DFT results

Within AM05, Mg1 Sc6 Sn1 (P$\bar{6}$m2) is found to have a DOS within ~0.4 eV of E$_F$ of 1.440 states/eV per atom.